First-principles data

crystal, symmetry, case, method, remark, result
nitrogen ingress at the Al/Sc-terminated (111) face of Al3Sc, -, "1.1 N/nm², most stable site at depth ≤ 2.15 Å → most stable site at 2.15–4.3 Å depth", rev-vdW-DF2, not checked against measurements, overall activation energy (no ZPE) 1.37 eV; zero-point energy (ZPE) contribution to the activation barrier -0.01 eV; attempt frequency at 300 °C 6.6e+12 s⁻¹
"InGaZnO4 (amorphous, quench rate = 270 K/ps)", -, metal atom (of those within 4 Å) whose 1s level changes most at an O vacancy (charge +2), HSE06 on r2SCAN geometries, "such values missed their lab check, which had only other elements; a learned potential made the glass; some sites aren't minima in HSE06; some sites include a lasting rearrangement of the glass", "mean magnitude of the ¹¹⁵In quadrupolar coupling constant C_Q over 13 sites where that atom is In 308 MHz; magnitude of the ¹¹⁵In NQCC C_Q, lowest of 13 In-occupied sites 137 MHz; highest absolute value of C_Q(¹¹⁵In) across 13 sites occupied by indium 535 MHz; spread (1 s.d.) in the absolute value of the nuclear quadrupole coupling constant C_Q of ¹¹⁵In among 13 sites where the atom is indium 111 MHz; 4-site mean of the magnitude of C_Q = eQV_zz/h for In-115 bound to 4 O 400 MHz; 7-site mean of the magnitude of C_Q = eQV_zz/h for In-115 bound to 5 O 287 MHz"
gas-phase dissociative electron attachment e⁻ + MoMeF4 → MoF4⁻ + CH3, -, -, r2SCAN-D4//ωB97X-D3(BJ), not checked against measurements, thermochemical threshold E_th(0 K) -0.29 eV
amorphous In-Ga-Zn oxide (In:Ga:Zn = 3:1:1), -, "Ga atom (bonded to 5 O; 3.97 Å from the defect) at interstitial H (charge -1; as a hydroxyl; nearest metals Zn at 2.3 Å, Zn at 2.5 Å, In at 2.5 Å, In at 2.8 Å and Ga at 3.0 Å)", r²SCAN, "not checked against measurements; a learned potential made the glass; metals trap two of the electrons, and in HSE06 such forms are almost never as stable as charge +1; includes a lasting rearrangement of the glass; without the cell's charged background, about 0.2 eV higher per unit of positive charge; with the core hole its sign may differ", initial-state Ga 1s binding energy relative to the average for gallium in the defect-free film -0.05 eV; change in the atom's initial-state Ga 1s binding energy on introducing the defect -0.08 eV
amorphous In-Zn mixed oxide with a molar In-to-Zn ratio of 1:3, -, "Zn atom (bonded to 4 O; 3.85 Å from the defect) at interstitial H (charge -1; as a hydroxyl; nearest metals Zn at 2.3 Å, Zn at 2.4 Å, Zn at 2.5 Å, Zn at 2.7 Å and Zn at 2.9 Å)", r²SCAN, "such values missed their lab check; a learned potential made the glass; it may ionize in a larger cell; metals trap two of the electrons, and in HSE06 such forms are almost never as stable as charge +1; includes a lasting rearrangement of the glass", ⁶⁷Zn C_Q 24.2 MHz; quadrupolar asymmetry 0.81
"initially clean NiSi(010) (Pnma setting, b the shortest axis) after adsorption of 0.9 F/nm²", -, "reaction F(g) → F(surface), 1.13 nm² surface cell", RPBE//r2SCAN+rVV10, "not checked against measurements; a rebuilt layer, which a real surface needn't reach; the starting surface has a lower form", average reaction energy from zero to this coverage -5.14 eV
hydroxylated m-HfO2(001) at a bridging OH coverage of 7.6 nm⁻², -, "surface O atom (bonded to 2 Hf, and to Mo of the adsorbate; 0.2 Å below the adsorbate-free surface's top heavy atom) beside the adsorbed product of the step O-H* + MoO2Cl2 → O-MoO2Cl* + HCl, surface concentration Γ = 0.95 nm⁻²", r2SCAN on r2SCAN+rVV10 geometries, the product may have lower forms, "net Bader charge of the oxygen atom in the ground state -1.22 e; QTAIM charge of O in the presence of the core hole, including the hole's charge -0.77 e"
(0001)-oriented LaF3 surface, -, "reaction La* + NMe3(g) → La(NMe3)* at a top La atom (originally bonded to 9 F), 1.33 nm² surface cell", RPBE//r2SCAN+rVV10, not checked against measurements, ligand-uptake reaction energy -0.02 eV
the gas-phase dissociative electron attachment e⁻ + RuCp(SiH3)(CO) → RuCp(CO) + SiH3⁻, -, -, PBE0-D3(BJ)//ωB97X-D3(BJ), not checked against measurements, thermochemical threshold E_th(0 K) 2.08 eV
CF2O(ads) → CF2(ads) + O(ads) on the Ru(0001) surface, -, -, RPBE//rev-vdW-DF2, not checked against measurements, reaction energy for separately adsorbed reactants and products -0.44 eV
LaNi2Sn2, P4/nmm, r2SCAN structure, LAK, -, "resistivity–mean free path product for transport along a, constant-λ approximation 11.8 ×10⁻¹⁶ Ω m²; (ρ₀λ)_c, constant mean free path 17.2 ×10⁻¹⁶ Ω m²; resistivity-mean free path product ρλ in the constant-λ approximation (from the orientationally averaged conductivity) 13.2 ×10⁻¹⁶ Ω m²"
V_O in a-Ga-Zn-O (Ga:Zn = 1:2), -, "sample #4 (156 atoms), Fermi level at the CBM, relative to ½O2", HSE06 (relaxed in HSE06), a learned potential made the glass; not checked against measurements, "lowest defect formation energy over all sites, charge state +2 2.96 eV; lowest defect formation energy over all sites, charge state 0 2.83 eV"
Mo substituting for Si at the coincidence interface of tetragonal MoSi2(110) with Ti(0001), -, "one antisite atom per 0.71 nm², matched at 4:9 surface cells, rotated by 0.1°, Ti strained by 2.8% and 2.5%", RPBE, "the same calculation in r2SCAN missed its lab check; an idealized interface, with no sites tried inside the Ti; a lower, rearranged form isn't counted; the conductor would break within itself first", "Rice-Wang change in the work of separation per antisite atom, antisite on the Ti fracture surface (negative if embrittling) 1.42 eV"
gaseous CH3CF=CH2, -, name: 2-fluoropropene, B2GP-PLYP-D3(BJ)//ωB97X-D3(BJ), -, vertical ionization potential 9.86 eV; adiabatic ionisation energy 9.46 eV
amorphous SiO2 with 4.1 OH per nm², -, "tricarbonyl(1,3-cyclohexadiene)ruthenium adsorbed on a full inhibitor layer of acetic acid (bound by AcOH + OH* → C2H3O2* + H2O; 3.4 per nm²), less one molecule per cell,, 1.45 nm² cell", transition-state theory on r2SCAN+rVV10, not checked against measurements; one patch of a glass that a learned potential made; the slab has a lower form; with estimated vibrations, "activation energy for molecular desorption from the Arrhenius equation at 250 °C 0.59 eV; log10 of the pre-exponential for desorption of the adsorbed molecule without reaction, in s⁻¹, at 250 °C 18.1; log10 of the first-order rate constant for molecular desorption in s⁻¹ at 150 °C 11.0; log10 of the first-order rate constant for molecular desorption in s⁻¹ at 250 °C 12.4"
amorphous In-Ga-Zn oxide (In:Ga:Zn = 1:1:4), -, "Zn atom (bonded to 4 O at 1.91 to 2.13 Å), defect-free, quenched sample 4", r2SCAN with semicore states, such values missed their lab check; a learned potential made the glass, ⁶⁷Zn C_Q 23.7 MHz
Ni3Si, Pm-3m, "slip by 1/2[110] on (001), between atomic planes 1.73 Å apart", r²SCAN, "not checked against measurements; a lower, probably false magnetic state was set aside", "unstable stacking-fault energy, relaxed only along the normal 1638 mJ/m²; fractional slip displacement at the energy maximum, relaxed only along the plane normal 0.58; GSFE at full slip (normal relaxation only) 608 mJ/m²"
gas-phase dissociative electron attachment e⁻ + Ru(allyl)Cl(CO)3 → Ru(allyl)(CO)3⁻ + Cl, -, -, r2SCAN-D4//ωB97X-D3(BJ), not checked against measurements, thermochemical threshold E_th(0 K) 1.30 eV
gaseous B(tBu)Cl2, -, name: (tert-butyl)dichloroborane, binary-encounter-Bethe (BEB) theory on Hartree-Fock orbitals with an ωB97M-V threshold, not checked against measurements, maximum of the total ionization cross section σ_ion(E) for electron collisions 18.0 Å²; electron kinetic energy at the ionisation cross-section peak (E_peak) 74 eV
"Mo(110), with half a layer of O in threefold hollows (2×1)", -, "Cl atom (bonded to 3 Mo of the surface; one of 2 alike) of reacted Cl2 (split into 2 × Cl (on Mo)), coverage 0.89 per nm²", r2SCAN on r2SCAN+rVV10 geometries, other products may be lower, "net Bader charge of the chlorine atom in the ground state -0.54 e; QTAIM charge of Cl in the presence of the core hole, including the hole's charge -0.03 e; Bader electrons gained by the adsorbate upon core-hole creation (overestimates the charge transfer) 0.50"
SiO2 layer on the (111) surface of silicon, -, "Si dangling bond (backed by three Si, a centre of the Pb family) (charge +1; 1.3 Å into the Si from the interface; nearest its centre are Si at 0.0 Å, Si at 2.3 Å and Si at 2.3 Å) in a stack", PBEsol on HSE06 geometries, atoms' shifts narrowly missed their lab check; one small model of the interface, "defect-induced Si 2p XPS binding energy shift in the initial-state approximation, averaged over 2 atoms located 3.9 Å from the center of the defect 0.38 eV; defect-induced O 1s XPS binding energy shift in the initial-state approximation, averaged over 2 atoms located 4.0 Å from the center of the defect 0.33 eV; defect-induced Si 2p XPS binding energy shift in the initial-state approximation, averaged over 2 atoms located 4.0 Å from the center of the defect 0.34 eV; defect-induced initial-state Si 2p core-level shift for one atom 4.1 Å from the defect center 0.33 eV"
hydrogenated amorphous carbon (a-C:H) with 36% H (modelled as C96H54), -, "one CO2 molecule, at one cell's bottleneck, in a ring of 17 C atoms, centred 1.46 Å from the nearest atom of the undisturbed glass, closest contact O to H 1.98 Å", transition-state theory on r2SCAN+rVV10, "not checked against measurements; the glass is a bond-switching model; for the intact gas, which may also react with the glass; uncertain by an order of magnitude or more; a real film may be far more permeable", log10 P at 200 °C for that cell (dilute-gas permeability P in mol/(m·s·Pa)) -36.3; log10 P at 400 °C for that cell (dilute-gas permeability P in mol/(m·s·Pa)) -30.3
gaseous iPrCp, -, name: isopropylcyclopentadienyl radical, PBE0-D3(BJ)//ωB97X-D3(BJ), this method's mean absolute error is over its lab check's limit, EA_adiab 1.65 eV
single gas-phase pair of neutral Ar and Lu atoms, -, "lowest-energy state found, with respect to the isolated atoms", scalar-relativistic PBE0, not checked against measurements, pair potential V(r) at r = 2.2 Å 1.859 eV; pair potential V(r) at r = 2.4 Å 1.003 eV; pair potential V(r) at r = 2.6 Å 0.573 eV; pair potential V(r) at r = 2.8 Å 0.342 eV; pair potential V(r) at r = 3 Å 0.208 eV; pair potential V(r) at r = 3.25 Å 0.109 eV
"N adsorbed on clean Cu(100), coverage 3.9 nm⁻²", -, "reaction NH3(g) → N(surface) + 3/2 H2(g), 1.01 nm² surface cell", r2SCAN+rVV10, this method missed its lab check, average reaction energy from zero to this coverage 1.05 eV
Ge dangling bond back-bonded to three Ge atoms near the Al2O3/Ge(001) interface, -, "bottom interface Ge(001)/Al2O3, no. 2, 0.5 Å on the Ge side", HSE06, one site in one model, "net spin magnetic moment in charge state +1 0.00 μB; shortest bond length of the Ge atom, to Ge, charge state +1 2.419 angstrom; IAO-based partial atomic charge on Ge at total charge +1 0.32 e"
dissociative electron capture by GeBr yielding Ge⁻ + Br in the gas phase, -, -, CCSD(T)//ωB97X-D3(BJ), not checked against measurements, thermochemical threshold E_th(0 K) 2.14 eV
amorphous 1:2:1 indium-gallium-zinc oxide, -, "Ga atom (bonded to 4 O; to 5 O without the defect; 2.12 Å from the defect) at an O vacancy (charge +2; the missing O was bonded to 3 Ga; nearest metals Ga at 2.0 Å, Ga at 2.1 Å, Ga at 2.2 Å, Zn at 2.7 Å and Zn at 3.1 Å)", HSE06 on r2SCAN geometries, "such values missed their lab check; a learned potential made the glass; the sign means little, as η is near 1", NQCC C_Q for Ga-71 19.3 MHz
single gas-phase pair of neutral Ar and Rb atoms, -, "lowest-energy state found, with respect to the isolated atoms", scalar-relativistic MP2, not checked against measurements, pair potential V(r) at r = 0.4 Å 2422.7 eV; pair potential V(r) at r = 0.45 Å 1747.0 eV; pair potential V(r) at r = 0.5 Å 1270.1 eV; pair potential V(r) at r = 0.6 Å 729.6 eV; pair potential V(r) at r = 0.7 Å 459.9 eV; pair potential V(r) at r = 0.8 Å 305.9 eV
anatase (TiO2), -, "substitutional silver impurity at the titanium site, dopant-favourable growth limit, (Δμ_Ag, Δμ_Ti) = (0, -7.8) eV with respect to the elements", r2SCAN with HSE06 band edges, not checked against measurements, energy of formation for net charge +3 with the electron chemical potential at the VBM 2.01 eV; energy of formation for net charge +2 with the electron chemical potential at the VBM 2.75 eV; energy of formation for net charge +1 with the electron chemical potential at the VBM 3.13 eV; energy of formation for net charge 0 with the electron chemical potential at the VBM 4.37 eV; energy of formation for net charge -1 with the electron chemical potential at the VBM 5.87 eV; energy of formation for net charge -2 with the electron chemical potential at the VBM 7.86 eV
HfCl4 on the fluorinated α-Al2O3 (1-102) face with 8.2 on-top F and 8.2 bridging F per square nanometre, -, "coverage 0.82 per nm², reacted: split into HfCl3 (on F) and Cl (on Al), 1 Hf-Cl bond opened", HSE06-D3//r2SCAN+rVV10, "not checked against measurements; the surface is metastable, as it has a lower form; other products may be lower", reactive adsorption energy E_ads vs. gas-phase adsorbate (more negative = stronger binding) -2.21 eV
oxygen vacancy (V_O) close to the interface between amorphous HfO2 and amorphous InGaZnO4, -, "0.5 Å into the amorphous InGaZnO4 from interface 2, total charge +2, reaction: H in the O vacancy + H on a nearby anion → the vacancy + H2", r2SCAN + harmonic transition-state theory, one path at one site in one model; the reactants have a lower arrangement; only H's modes are counted; no tunnelling; not checked against measurements, "k_f,H/k_f,D at 125 °C 2.3; k_f,H/k_f,D at 400 °C 1.9"